First-principles data

When O vacancy in a-InGaZnO4 (quench rate 270 K/ps) (168-atom sample no. 1, Fermi level at the conduction band minimum, against ½O2) is calculated with HSE06 (relaxed in HSE06) (remark: a learned potential made the glass; not checked against measurements), the formation energy at the most stable site (charge 0) is 2.64 eV.